Computed values

## Si-site vacancy close to the interface of a HfO2/SiO2 bilayer on Si(001), 4.4 Å into the Si from interface 1, the upper (001) face of Si against SiO2, at a site bonded to 4 Si, Fermi level at the VBM of Si, against Si
HISS results
remark: one site in one model; a nearby site is lower; a lower state of another sort isn't counted; a broken-symmetry spin state; not checked against measurements
formation energy (charge 0): 4.44 eV

## a-Si3N4 surface model with 4.3 NH2 sites and 4.3 NH sites per nm², etch step (*N)2(*NH)Si(NH2) + HF(g) + NH3(g) → (*N)2SiF(NH2)···*NH2 + NH3(g) (HF adding across the Si-N back bond (to *NH), with NH3 as the proton's relay), at the Si that starts bonded to N at 1.71, N at 1.71, N at 1.81 and N at 1.85 Å, 1.16 nm² cell
r2SCAN+rVV10 results
remark: not checked against measurements; its edge-sharing tetrahedra may be unusually reactive; one patch of a glass that a learned potential made; one site of one small amorphous model; other bonds change too; the surface is metastable, as it has a lower form
reaction energy (from the separated reactants to the separated products): -2.92 eV
reaction energy (from the separated reactants to the adsorbed products, before desorption): -3.60 eV
desorption energy of the gaseous product: 0.68 eV